Compound	Symmetry	System	Functional	Calculated band gap [eV]
SrPbNb₄O₁₂	P2/m, No. 10	cell parameters taken from BaSrNb₄O₁₂	N12-SX	4.12